Calculated properties

According to r2SCAN meta-GGA, Ti2Rh2In3 (R-3m) has a mean Bader basin volume (Ti) of 10.9 Å³, a mean Bader basin volume (Rh) of 22.6 Å³ and a mean Bader basin volume (In) of 20.2 Å³.
At the r2SCAN+rVV10 level, PtAgBi6 (R-3, #148) shows a mean Bader basin volume (Pt) of 24.4 Å³, a mean Bader basin volume (Ag) of 22.8 Å³ and a mean Bader basin volume (Bi) of 29.9 Å³.